| compound | space group | lab value | method | Poisson's ratio (Hill average) | longitudinal speed of sound in a polycrystal [km/s] | transverse speed of sound in a polycrystal [km/s] | elastic Debye temperature [K] |
|---|---|---|---|---|---|---|---|
| rock-salt hafnium mononitride | - | Poisson's ratio = 0.25 (cubic), Debye temperature = 421 K (calorimetric) | r2SCAN | 0.253 | 6.065 | 3.489 | 509.8 |
| Nb3Hg | Pm-3n | - | SevenNet-0 (machine-learned potential) | 0.388 | 4.713 | 2.019 | 255.8 |
| ordered Sn₀.₅Si₀.₅O₂ | F4̄3m | - | LDA | 0.422 | 7.102 | 2.606 | 312.5 |